DFT results

We ran GGA-PBEsol on TaTiSi2 [R-3m] and found that its enthalpy of formation is -0.31 eV/atom.

When the (11-20) surface of Li2ZnSi3 [P3m1] (8.1 Å film) is calculated with MACE-MPA-0 (machine-learned potential), the γ_surf is 0.66 J m⁻².

We ran GGA-PBE on the (001) facet of rock salt InTe (15.7 Å film) and found that its average DOS within approximately ±0.2 eV of the Fermi level is 0.475 states/eV per atom.

We ran r²SCAN on ZrSi2O6 [C222] and found that its m_e* is 0.60 m0.